DFT results

Calculations on PtAs2O6 (P-31m) with DFT (r2SCAN) yield a volumetric mass density of 7.57 g/cm^3, a formation energy with respect to competing phases of 114 meV atom⁻¹ and an E_coh of 4.10 eV/atom. Calculations on orthorhombic Ge4 Lu2 V3 (Pnma) with DFT (r2SCAN) yield a volumetric mass density of 8.65 g/cm^3, a formation energy with respect to competing phases of -42 meV atom⁻¹, an E_coh of 4.91 eV/atom and a total density of states (TDOS) at E_F of 0.33 per eV per atom. With DFT (r2SCAN), we obtain for the (102) surface of NiPd2Ag (P4/mmm) a surface energy per unit area of 1.34 J m⁻². With DFT (r2SCAN), we obtain for monoclinic As5 Ca3 In1 W1 (Cm) a volumetric mass density of 5.28 g/cm^3, a formation energy with respect to competing phases of 117 meV atom⁻¹, an E_coh of 3.86 eV/atom and a total density of states (TDOS) at E_F of 0.16 per eV per atom.